## amorphous In-Ga-Zn-O (In:Ga:Zn = 10:1:1), In atom (bonded to 5 O; 3.79 Å from the defect) at an O vacancy with one H 3.1 Å away (charge -1; as H on metal; the missing O was bonded to 4 In; the metals nearest to the vacant site are In at 1.7 Å, In at 1.9 Å, In at 2.2 Å, In at 3.1 Å and In at 3.7 Å)
r²SCAN results
remark: such values missed their lab check, which had only other elements; a learned potential made the glass; it may ionize in a larger cell; metals trap two of the electrons, and in HSE06 such forms are almost never as stable as charge +1
quadrupole coupling constant C_Q of ¹¹⁵In: 188 MHz
EFG asymmetry parameter η: 0.60